Simulation summary

PBE0-D3(BJ)//ωB97X-D3(BJ) run on product-side complex on the gas-phase pathway from H₂O + Si(OCH₃)(OSiH₃)₃ to CH₃OH + Si(OH)(OSiH₃)₃, singlet; second reactant: a molecular model of a methoxy group; surface modeled: silica (remark: not checked against measurements) finished: ΔH(298 K) relative to separated reactants = -22.7 kJ mol⁻¹
B2GP-PLYP-D3(BJ)//ωB97X-D3(BJ) run on the gas-phase dissociative electron attachment e⁻ + TaH5 → TaH4 + H⁻ (remark: not checked against measurements) finished: thermodynamic energy threshold E_thr at 0 K = 2.10 eV
r2SCAN on HSE06 geometries run on monoclinic HfO₂ in P2₁/c, Oᵢ–Si_Hf center, charge +1, spin 1/2, about C1 symmetry, nucleus: O with 3 Hf at 2.04 to 2.10 Å, 2.51 Å from the atom with the most spin finished: eQV_zz/h at the ¹⁷O nucleus = 2.30 MHz, Voronoi atomic spin population ρ = 0.029 electrons
ωB97M-V//ωB97X-D3(BJ) run on gaseous NiCp2, name: bis(cyclopentadienyl)nickel finished: contribution of nickel 3d atomic orbitals to the molecular orbital holding the excess electron in the rearranged anion = 71 %, contribution of carbon 2p atomic orbitals to the molecular orbital holding the excess electron in the rearranged anion = 20 %, contribution of nickel 4s atomic orbitals to the molecular orbital holding the excess electron in the rearranged anion = 8 %, RMS radius of the excess-electron orbital in the rearranged anion = 1.6 angstrom
r2SCAN-D4//ωB97X-D3(BJ) run on ligand-exchange pathway from CuCl + AlH₃ to CuH + AlH₂Cl in the gas phase (remark: not checked against measurements) finished: molar reaction enthalpy Δ_rH at T = 298 K = -55.8 kJ mol⁻¹
transition-state theory with Eckart tunneling on CCSD(T)//ωB97X-D3(BJ) run on ligand-exchange pathway from VOCl₃ + Al(CH₃)₃ to VO(CH₃)Cl₂ + Al(CH₃)₂Cl in the gas phase (remark: not checked against measurements; overstated, as the saddle lies below the reactants; its basis overbinds saddles with such heavy atoms, so the barrier is probably too low) finished: log10 of the high-pressure-limit rate constant (cm³ molecule⁻¹ s⁻¹) at 100 °C = -13.1, log10 of the high-pressure-limit rate constant (cm³ molecule⁻¹ s⁻¹) at 200 °C = -13.6, log10 of the high-pressure-limit rate constant (cm³ molecule⁻¹ s⁻¹) at 300 °C = -13.9, log10 of the high-pressure-limit rate constant (cm³ molecule⁻¹ s⁻¹) at 400 °C = -14.1
HSE06 on r2SCAN geometries run on B-substituted SiGe (F-43m, Ge-site dopant fraction 6.25%, dopant concentration 1.5×10²¹ cm⁻³), ordered alloy, periodic array of neutral dopants, at the undoped r2SCAN lattice, no spin-orbit coupling (remark: not checked against measurements) finished: ΔE_VBM (doped minus undoped, host cores aligned) = 0.150 eV, VBM spectral weight = 98 %, boron character of the valence band edge = 3.2 %, host-core-aligned shift of the conduction band minimum (CBM) with doping = 0.083 eV, remaining spectral weight at the bottom of the conduction band = 97 %, percentage contribution of boron to the conduction band minimum (CBM) = 0.7 %
DD-PBE0 on HSE06 geometries run on rutile SnO2 in P42/mnm, Fe on Sn's site, charge +1, spin 3/2, about D2h symmetry, nucleus: Sn with 6 O at 2.05 to 2.12 Å, 3.69 Å from the atom with the most spin, mean of 4 alike (remark: the ground state is unsure; the isotropic part lacks core polarization) finished: a_iso(¹¹⁹Sn) = -23.3 MHz, axial component b of the tin-119 hyperfine tensor (A∥ = A_iso + 2b) = -0.72 MHz